## transformation of surface-bound Hf(NH)Br3 into surface-bound Hf(HBr)NBr2 on the hafnium/nitrogen-terminated (100) face of HfN
rev-vdW-DF2 results
N-H bond length in the transition state (breaking bond): 3.19 Å
length of the forming Br-H bond in the transition state: 1.44 Å
modulus of the imaginary harmonic frequency of the transition structure on a rigid slab: 150 cm^-1
Q_ads^TS (Bader, net): -0.89 e
zero-point energy correction to the forward activation energy: -0.10 eV